Computed values

| Crystal | Space group | System | Method | Remark | Result | expt. |
|---|---|---|---|---|---|---|
| Heusler MgNi2Sb | - | - | MACE-MPA-0 (machine-learned potential) | - | wavenumber of the lowest-lying optical phonon at the Brillouin zone centre (negative if imaginary) 85.62 cm-1 | - |
| MoS3 | P4/ncc | - | HSE06+D3 | - | theoretical band gap 1.91 eV | - |
| ordered Si0.75Ge0.25O2 | C2 | - | PBEsol | - | volumetric mass density 2.668 g/cm3; average nearest-neighbor distance 1.633 Å; lattice parameter along the a axis 7.115 Å; lattice constant b 7.110 Å; c-axis lattice parameter 7.011 Å; β (conventional cell) 90.26 degrees | - |
| RuVSi | P6_3/mmc | - | PBEsol | - | formation energy per atom -0.54 eV atom⁻¹ | - |
| ordered SrTe0.6S0.2Se0.2 | Cm | - | r²SCAN | - | bulk modulus B 39 GPa | - |
| ordered Ga0.8Al0.2As | Imm2 | - | PET-OMat-S (machine-learned potential) | without LO-TO splitting | highest-frequency Γ mode without LO–TO splitting 348 cm-1 | - |
| OsBeGe | I4mm | - | RPA@r²SCAN | - | formation energy per atom -0.21 eV atom⁻¹ | - |
| RbCdP | P-6m2 | on the lattice of CsCdP | LDA | doubtful: the gap is so narrow that the bands may be crossed or inverted | theoretical band gap 0.12 eV | - |
| Y6Al2C | Fm-3m | - | SevenNet-l3i5 (machine-learned potential) | - | aggregate compressional wave velocity V_P 4.265 km s⁻¹; shear sound speed (polycrystalline) 2.030 km s⁻¹; θ_D^el 231.6 K | - |
| AuAt | F-43m | - | PET-MAD-S 1.6 (machine-learned potential) | without LO-TO splitting | highest-frequency Γ mode without LO–TO splitting 56 cm-1 | - |
| GeO2 | Ima2 | +2% axial strain in the [100] direction | r²SCAN | - | static dielectric constant κ 4.2 | unstrained GeO2 (phase not stated): static permittivity = 7.44 (in the basal plane, 298 K, infrared) |
| InAg2Cu | I4/mmm | - | PBEsol | - | electronic DOS in a window of about ±0.2 eV centered on the Fermi energy 0.299 states/eV per atom; average Fermi velocity 11.81 10⁵ m/s | - |
| Au3AgZn2 | P4/mmm | on the lattice of Au3AgCu2 | HLE17 | - | electronic DOS in a window of about ±0.2 eV centered on the Fermi energy 0.257 states/eV per atom | - |
| FeLiO3 | R-3 | - | HSE06 | - | lattice parameter along the a axis 4.808 Å; c-axis lattice parameter 13.97 Å; volumetric mass density 3.945 g/cm3; average nearest-neighbor distance 1.848 Å | - |
| VMgO3 | Cmcm | -2% axial strain in the [001] direction | PET-OMat-S+D3(BJ) (machine-learned potential) | - | wavenumber of the lowest-lying optical phonon at the Brillouin zone centre (negative if imaginary) 83.18 cm-1 | - |
| BaSi2 | P6/mmm | +1% uniaxial strain along [11-20], other dimensions held | r²SCAN | - | electronic DOS in a window of about ±0.2 eV centered on the Fermi energy 0.593 states/eV per atom; average Fermi velocity 5.844 10⁵ m/s; E_strain 0.591 meV per atom; uniaxial tensile stress (negative in compression) 0.537 GPa | - |